Q: What does r2SCAN-L give for D019 Ir3Mo (biaxially strained by +1.5% in the (0001) plane)?
A: The density of states within about 0.2 eV of the Fermi level is 0.671 states/eV per atom, the energy relative to the unstrained cell is 11.91 meV/atom and the mean in-plane stress, positive in tension is 8.933 GPa.

Q: What does r²SCAN give for TaNb3Mo4 (Pmm2)?
A: The phonon-limited resistivity at 300 K is 65.4 μΩ cm.